Relaxed structures from a DFT study of interstitial O in GaAl7N8 (Cm)

They can include metastable forms and reference structures, such as a clean host or a free molecule. Learned potentials proposed many of the starting structures, and made any amorphous part.

A periodic cell (Al28Ga4N32O, charge -1, net moment 1 μB), relaxed in DD-RSH-CAM with forces of up to 0.13 eV/Å left:
65
Lattice="-5.0094 -6.2314 -5.3961 5.0094 -6.2314 5.3961 -5.0098 -6.2314 5.3975" pbc="T T T"
Al -5.01 -7.781 -2.733
N -4.448 -9.335 -1.913
Al -7.411 -9.372 -1.847
N -4.431 -6.224 -1.83
Al -2.532 -6.237 -1.821
Al -2.503 -3.114 -1.799
Al -2.48 -9.303 -1.724
O -1.159 -8.534 -0.507
N -6.953 -9.35 -0.007
Ga -4.911 -9.371 -0.005
Ga -0.036 -6.285 0.014
N -2 -6.188 -0.012
N -1.912 -3.128 -0.001
N -2.761 -9.593 0.124
Al -2.493 -7.858 0.799
Al -7.48 -10.921 0.888
N 0.611 -10.846 0.888
N -4.461 -7.709 0.926
Al -2.52 -4.673 0.895
N 0.616 -4.655 0.9
N 0.584 -1.579 0.876
N -4.558 -11.062 0.983
Al -2.658 -11.115 1.017
N 0.77 -7.763 0.984
N -6.964 -13.995 2.614
N -1.882 -7.829 2.631
Al -5.051 -14.066 2.739
N -1.889 -14.013 2.685
N -1.915 -10.954 2.723
N -6.95 -10.905 2.706
Al -5.066 -10.949 2.745
Al -0.009 -10.899 2.671
Al -5 -7.788 2.697
Al 0.029 -7.796 2.684
N -1.867 -4.711 2.665
Al 0.017 -4.68 2.675
N -4.254 -15.622 3.494
Al -2.486 -6.26 3.537
N -4.38 -6.237 3.546
N -4.403 -12.5 3.582
Al -2.503 -12.498 3.633
N -4.428 -9.369 3.579
Al -2.522 -9.367 3.551
N 0.61 -9.354 3.553
N 0.59 -6.236 3.606
Al 2.494 -6.214 3.612
Al -4.668 -15.483 5.326
N -1.947 -6.257 5.346
N -1.884 -12.439 5.407
Al 0.008 -12.447 5.381
Al -5.011 -9.36 5.39
N -1.977 -9.353 5.36
Ga -0.026 -9.355 5.387
Al -0.057 -6.294 5.39
N 3.039 -6.285 5.41
Al -2.39 -13.995 6.334
Al -2.505 -10.896 6.312
N 0.6 -10.928 6.297
Al -2.543 -7.796 6.257
N 0.589 -7.788 6.321
Al 2.484 -7.834 6.307
N -1.876 -14.01 8.145
N -1.882 -10.881 8.128
Al 0.031 -10.909 8.083
Ga -0.016 -12.444 10.769

A periodic cell (Al28Ga4N32O, charge -2), relaxed in DD-RSH-CAM with forces of up to 0.17 eV/Å left:
65
Lattice="-5.0094 -6.2314 -5.3961 5.0094 -6.2314 5.3961 -5.0098 -6.2314 5.3975" pbc="T T T"
Al -4.942 -7.778 -2.701
N -4.33 -9.348 -1.846
Al -2.433 -9.348 -1.778
N -4.358 -6.228 -1.803
Al -2.471 -6.214 -1.784
Al -2.441 -3.117 -1.836
N -1.77 -3.117 -0.138
N -6.933 -12.45 0.001
Al -5.031 -12.41 -0.037
N -6.977 -9.348 -0.047
Ga -5.023 -9.348 -0.034
Al -5.031 -6.287 -0.038
N -1.95 -6.198 0.025
Ga -0.004 -6.218 0.006
Ga -0.004 -0.016 0.006
N -1.932 -9.348 0.056
Al -0.035 -9.348 0.079
Al -7.519 -10.895 0.874
N -4.393 -10.92 0.904
Al -2.5 -10.931 0.916
N -4.393 -7.777 0.905
Al -2.5 -7.766 0.916
N 0.669 -4.641 0.909
N 0.669 -1.593 0.909
N 0.609 -10.885 0.951
N 0.609 -7.812 0.951
Al -2.539 -4.537 0.983
Al -4.966 -14.058 2.687
N -6.89 -14.011 2.719
N -6.885 -10.912 2.661
Al -4.988 -10.912 2.681
N -1.875 -10.89 2.712
Al 0.029 -10.912 2.727
Al -4.987 -7.784 2.682
N -1.875 -7.806 2.712
Al 0.029 -7.784 2.727
Al 0.068 -4.688 2.695
N -1.763 -13.908 2.766
N -1.763 -4.788 2.767
Al -2.542 -15.58 3.447
N -4.37 -12.465 3.552
Al -2.466 -12.45 3.601
N -4.364 -9.348 3.555
Al -2.478 -9.348 3.592
N 0.657 -9.348 3.566
Al 2.538 -6.251 3.612
N -4.37 -6.231 3.552
Al -2.466 -6.247 3.601
N 0.652 -6.237 3.594
N -4.536 -15.58 3.744
N -1.924 -12.478 5.396
Al -4.942 -9.348 5.366
N -1.94 -9.348 5.395
Ga 0.038 -9.348 5.433
N 3.059 -6.267 5.421
Al -2.51 -14.033 6.27
N 0.503 -11.048 6.254
Al -2.451 -10.915 6.311
Al -2.451 -7.782 6.311
N 0.503 -7.649 6.255
Al 2.47 -7.928 6.379
O 1.816 -9.349 7.21
N -1.875 -14.015 8.057
N -1.88 -10.916 8.115
Al 0.044 -10.87 8.082
